the reaction NH3* → NH2* + H* on Mo(321) precovered with 1.2 PhEt per nm², 1.67 nm² cell, PhEt: ethylbenzene by RPBE//rev-vdW-DF2 (remark: any barrier to entering the layer is left out) → transition-state level on the energy profile, with the gas-phase reactant as zero 0.21 eV